Computed values

[DFT (PBEsol)] ErRh2PtB in P4/mmm: E_f = -0.8 eV per atom
[hybrid DFT (HSE06)] InPd6Sb in P-6m2 (remark: doubtful: it includes the strain energy of another functional's geometry): E_f = -0.6 eV per atom
[hybrid DFT (HSE06)] HfS in P63/mmc: E_f = -1.5 eV per atom
[DFT (PBEsol)] InBN2 in P-4m2: E_f = -0.1 eV per atom
[RPA@r2SCAN] BiZnCu in F-43m (remark: doubtful: it includes the strain energy of another functional's geometry): E_f = 0.1 eV per atom
[hybrid DFT (HSE06)] Al3RhHf2 in R-3m (remark: doubtful: it includes the strain energy of another functional's geometry): E_f = -0.8 eV per atom
[DFT (r2SCAN)] Ti2GeC MAX phase in P6_3/mmc: E_f = -0.9 eV per atom
[DFT (LDA)] titanite-type CaGe2O5 in C2/c (remark: doubtful: it includes the strain energy of another functional's geometry): E_f = -2.4 eV per atom
[AM05] AuCo2Zr2 in Immm (remark: doubtful: it includes the strain energy of another functional's geometry): E_f = -0.4 eV per atom
[PET-MAD-S 1.6 (machine-learned potential)] Al3PAsSb in P3m1: E_f = -0.5 eV per atom
[r2SCAN+D3(BJ)-ATM] Ga5P3Sb2 in Imm2 (remark: doubtful: it includes the strain energy of another functional's geometry): E_f = -0.3 eV per atom
[SevenNet-l3i5 (machine-learned potential)] Pb2MgS2Se in Immm: E_f = -0.8 eV per atom
[r2SCAN+D3(BJ)] Ru4NbMoTi2 in P4/mmm: E_f = -0.4 eV per atom
[hybrid DFT (HSE06)] NiIrWV in Pmmm: E_f = -0.3 eV per atom
[PET-OMAD-S (machine-learned potential)] BaCd2PtSi in I4mm: E_f = -0.5 eV per atom
[DFT (LDA)] Lu2Se3 in R-3c (remark: doubtful: it includes the strain energy of another functional's geometry): E_f = -1.8 eV per atom
[DFT (r2SCAN)] KBeSb in P63/mmc: E_f = -0.4 eV per atom
[RPA@r2SCAN] CdCu3 in Pm-3m: E_f = 0.0 eV per atom
[hybrid DFT (HSE06)] TaTl2CsO4 in Cm: E_f = -1.9 eV per atom
[PET-MAD-S 1.6 (machine-learned potential)] Li2ThGeSeS3 in Pm: E_f = -1.4 eV per atom
[hybrid DFT (HSE06)] MnZn3O4 in P-43m: E_f = -1.6 eV per atom
[PBEsol+D3] SbNSe in P2_1/c (remark: doubtful: the cell isn't fully relaxed): E_f = 0.0 eV per atom
[MS0] ScZr3Ga2 in P-4m2: E_f = -0.4 eV per atom
[DFT (r2SCAN)] InAgFr2Cl6 in Fm-3m: E_f = -1.7 eV per atom
[PBEsol+D3] Au4NaKRb2Se2S2 in Imm2: E_f = -0.6 eV per atom
[DFT (PBEsol)] TaNb2AsSb2 in Imm2: E_f = -0.3 eV per atom
[hybrid DFT (HSE06)] Mo5Ti in Cmmm: E_f = -0.1 eV per atom
[hybrid DFT (HSE06)] AlRu3Ti4 in P4/mmm: E_f = -0.8 eV per atom
[DFT (r2SCAN)] Sr3Be3Sb2AsH3 in R3: E_f = -0.8 eV per atom
[optB88-vdW] Cr2B in I4/mcm: E_f = -0.3 eV per atom
[DFT (LDA)] ScLu2Li3Te6 in P-31m: E_f = -1.3 eV per atom
[MACE-MPA-0 (machine-learned potential)] Sr4Ba3O7 in Immm: E_f = -2.7 eV per atom